Computed values

interstitial-type H defect near the boundary of non-crystalline HfO₂ on non-crystalline In₂O₃ (amorphous HfO₂ layer, 3.4 Å away from interface 1, bonded to 1 oxygen when the charge is +1 and to 2 hafnium when it is -1) was studied in r2SCAN meta-GGA (remark: one site in one model; a metastable level in HSE06; not converged with the cell's size; its depth differs with its charge; the same calculation in HSE06 missed its lab check), where its (0/-1) charge transition level above the VBM of amorphous In₂O₃ equals 0.74 eV.